| crystal | symmetry | theory | result |
|---|---|---|---|
| BaMgGeS4 | P21/m | r2SCAN+rVV10 | absolute value of the nuclear quadrupole coupling constant of magnesium 5.19 MHz; highest Mg NQR frequency 1.42 MHz; electric field gradient Vzz at Ge -3.95 ×10²¹ V/m²; (Vxx − Vyy)/Vzz at the Ge site 0.91; absolute value of the nuclear quadrupole coupling constant of germanium 18.7 MHz; highest Ge NQR frequency 2.90 MHz |
| V2FeNi | P4/mmm | r²SCAN | σ_abs/V for a small spherical nanoparticle in water at λ = 400–700 nm 12 μm²/μm³; σ_abs/V for a small spherical nanoparticle in water at λ = 700–1350 nm 5.3 μm²/μm³ |